hexagonal La₂O₃, (N_{O}–N_{O}) defect complex, charge -1, spin 1/2, on the O site with 6 La at a mean 2.73 Å and the O site with 4 La at a mean 2.39 Å, about Cs symmetry, nucleus: La with 6 O at 2.37 to 2.80 Å and 1 N at 2.74 Å, 2.74 Å from the atom with the most spin
functional: HSE06 hybrid DFT
remark: this charge is never the stable one; the isotropic part lacks core polarization
isotropic part of the ¹³⁹La hyperfine tensor: -20.5 MHz
b(¹³⁹La) (A∥ = a_iso + 2b): -1.91 MHz